{"compound": "Al(N(CH₃)₂)2Cl on Al/Rh-terminated RhAl(110)", "method": "r2SCAN+rVV10//rev-vdW-DF2", "remark": "the same calculation in rev-vdW-DF2 missed its lab check", "energy of adsorption (negative = exothermic) [eV]": -2.94, "formation energy referenced to solid Al and gas-phase CH₄, NH₃, HCl and H₂ [eV]": -0.30}
{"compound": "Ti(OMe)4 adsorbed on Si(100)-(2×1), with one Cl on each dimer atom", "system": "adsorbed without dissociation, 0.85/nm²", "method": "r2SCAN+rVV10", "remark": "not checked against measurements; counts from the monomer, though the vapour can be largely dimers; at best metastable, as a reacted form is lower in r2SCAN+rVV10", "adsorption energy, defined as E(adsorbate/surface) − E(surface) − E(free adsorbate) [eV]": -0.52}